{"compound": "D019 WCo3", "space_group": "P63/mmc", "method": "CHGNet 0.3.0 (machine-learned potential)", "remark": "without LO-TO splitting", "highest optical phonon frequency at Γ [1/cm]": 204}
{"compound": "Pt2NbTa", "space_group": "C2/m", "system": "+2.4% biaxial strain in the (001) plane, other dimensions held", "method": "DFT-r2SCAN", "DOS near EF (about ±0.2 eV) [states/eV per atom]": 0.837, "E(ε) − E(0) [meV/atom]": 32.85, "half-trace of the in-plane stress tensor (compression negative) [GPa]": 12.61}